Calculated properties

Task: estimate the PET-OMAD-S+D3(BJ) (machine-learned potential) result for HfZrSe$_{4}$ (P$\bar{3}$m1) (strained +3.6% in shear between [1$\bar{1}$00] and [11$\bar{2}$0]).
Answer: min. optical phonon freq. at Γ (imag. as negative) 33.99 cm-1

Experiment gives unstrained ZnSe0.5Te0.5 (alloy, F-43m) a band gap of 2.12 eV.
Task: estimate the LDA result for Zn$_{2}$SeTe (R3m) ((0001)-plane biaxial strain: +1.5%, cell clamped out of plane).
Answer: calculated minimum direct band gap 0.499 eV

Task: estimate the PBEsol result for GaScO$_{3}$ (R32).
Answer: calculated E$_{g}$ 3.84 eV

Q: What does SCAN give for LuRh$_{2}$As$_{2}$ (P4/nmm)?
A: The calculated E$_{g}$ is 0.00 eV.

Task: estimate the LDA result for GaAlNP (P3m1).
Answer: V/N 14.8 Å³/atom

Q: What does PBEsol give for AgAlSeS (I2$_{1}$2$_{1}$2$_{1}$) ((001)-plane biaxial strain: -3%, cell clamped out of plane)?
A: The average nearest-neighbour interatomic distance is 2.316 Å, the minimum distance from Al to its nearest neighbors is 2.239 Å and the longest Al–neighbour distance in the first coordination sphere is 2.352 Å.

Q: What does PBE+D3(BJ) give for AsVSe2Te2 (P2/m)?
A: The formation energy is -0.23 eV per atom.

Task: estimate the PBE result for MoIrAgCu (P3m1).
Answer: formation energy 0.07 eV per atom

Task: estimate the rVV10 result for CdSn$_{3}$O$_{4}$ (P4mm).
Answer: a 3.966 Å, cell parameter along the c axis 9.465 Å, density ρ 5.939 g/cm3 and average nearest-neighbour interatomic distance 2.249 Å

Task: estimate the LDA result for TaH$_{2}$ (Fm$\bar{3}$m).
Answer: density of states within about 0.2 eV of the Fermi energy 0.349 states/eV per atom and ⟨v$_{F}$⟩ 5.528 10⁵ m/s

Q: What does SCAN give for Hf2RuVO8 (Cmm2) (remark: doubtful: it includes the strain energy of another functional's geometry)?
A: The formation energy is -2.86 eV per atom.

Task: estimate the PET-MAD-S 1.6+D3(BJ) (machine-learned potential) result for phenacite-type Ge$_{3}$N$_{4}$ (uniaxial [1$\bar{1}$00] strain of +1%).
Answer: elastic strain energy 0.703 meV per atom and stress along the uniaxial loading direction (positive for tension) 2.022 GPa

Task: estimate the LDA result for Y2Sc5InN8 (Cmmm) (+0.75% shear strain between [010] and [001]).
Answer: elastic strain energy 0.301 meV per atom and σ$_{shear}$ 1.079 GPa

Task: estimate the MACE-MPA-0+D3(BJ) (machine-learned potential) result for La$_{5}$YO$_{9}$ (P3m1) (biaxial ε$_{∥}$ = -1.2%, (0001) plane).
Answer: V/N 15.6 Å³/atom

Q: What does PBE+D3(BJ) give for HfSnS$_{4}$ (C2/m) (uniaxial [001] strain of -2.4%) (remark: doubtful: the gap is so narrow that the bands may be crossed or inverted)?
A: The calculated E$_{g}$ is 0.06 eV.

Task: estimate the PBE result for GaAlSb$_{2}$ (R3m).
Answer: calculated minimum direct band gap 0.485 eV